Computed values

* MoTeSe (P3m1, trigonal): rev-vdW-DF2 density 7.342 g/cm³, mean distance to the nearest neighbour 2.619 Å, lattice constant a 3.391 Å, lattice constant c 6.872 Å, mean distance from the Mo site to its 6 nearest neighbours 2.655 Å